Calculated properties

Q: What does AM05 give for Al_Mg in In7Mg (Fm-3m, no. 225) (1 in every 4 substituted) (remark: doubtful)?
A: The density of states within about 0.4 eV of the Fermi level is 0.527 states/eV per atom.

Q: What does GAM give for Mg substituting for Sc in ScZr3Ru4 (R-3m) (1 in 4)?
A: The density of states within about 0.4 eV of the Fermi level is 0.383 states/eV per atom.

Q: What does GGA-PBEsol give for a neutral Sn-on-Ga antisite (4-fold site) in Ba5Ga5Sn (P-6m2) (33-atom cell)?
A: The density of states within about 0.4 eV of the Fermi level is 0.421 states/eV per atom.

Q: What does GGA-PBEsol give for V_Ba⁰ in Ga5Ba6O (R-3c, no. 167) (supercell size: 24 atoms) (remark: doubtful: the average over energy may be far from the value at the Fermi level itself, and can even change the other way)?
A: The density of states within about 0.4 eV of the Fermi level is 0.464 states/eV per atom.

Q: What does r²SCAN give for WMo4Ge10 (Fmmm)?
A: The density of states within about 0.4 eV of the Fermi level is 0.204 states/eV per atom.

Task: estimate the mTASK result for Se_O in Hf2O (Pnnm, no. 58) (1 in every 8 substituted).
Answer: density of states within about 0.4 eV of the Fermi level 0.270 states/eV per atom

Task: estimate the GGA-PBEsol result for V_Ru⁰ (site 2 of 2) in Ru3Sr2O8 (C2/m, no. 12) (supercell size: 26 atoms) (remark: doubtful).
Answer: density of states within about 0.4 eV of the Fermi level 0.522 states/eV per atom, spin polarisation near the Fermi level 3.27 %, net spin moment of the cell 1.711 μB and largest spin moment on one atom 0.796 μB

Task: estimate the HSE result for Ta_Ru⁰ (site 3 of 3) in Ru3W3NbTa5 (Pm, no. 6) (supercell size: 24 atoms).
Answer: density of states within about 0.4 eV of the Fermi level 0.347 states/eV per atom

Q: What does r²SCAN give for Hf substituting for U in USbTe (P4/nmm) (1 in 8)?
A: The density of states within about 0.4 eV of the Fermi level is 0.781 states/eV per atom, the spin polarisation near the Fermi level is 75.34 %, the net spin moment of the cell is 19.29 μB and the largest spin moment on one atom is 2.671 μB.

Task: estimate the LDA result for PdZr2Sb3 (P-4m2, no. 115).
Answer: density of states within about 0.4 eV of the Fermi level 0.553 states/eV per atom

Task: estimate the GGA-PBEsol result for Zr substituting for Y (3-fold site) in Y2PTe (R3m) (1 in 14).
Answer: density of states within about 0.4 eV of the Fermi level 0.412 states/eV per atom

Task: estimate the GGA-PBEsol result for Al2CuPtRu2 (P4/mmm, no. 123).
Answer: density of states within about 0.4 eV of the Fermi level 0.819 states/eV per atom